{"compound": "CsIrTe2", "space_group": "R-3m", "method": "PBEsol", "remark": "doubtful", "static dielectric constant": 16.0}
{"compound": "Pb4ZnS3Se2", "space_group": "R3m", "method": "MACE-MPA-0 (machine-learned potential)", "remark": "without LO-TO splitting", "highest zone-center phonon [cm⁻¹]": 249}
{"compound": "BaSr4O5", "space_group": "C2/m", "method": "PBEsol", "static dielectric constant": 25.7}
{"compound": "LiAgSO4", "space_group": "I-4", "method": "r²SCAN", "lattice constant a [Å]": 5.098, "lattice constant c [Å]": 7.490, "density [g/cm³]": 3.597, "mean distance to the nearest neighbour [Å]": 1.679}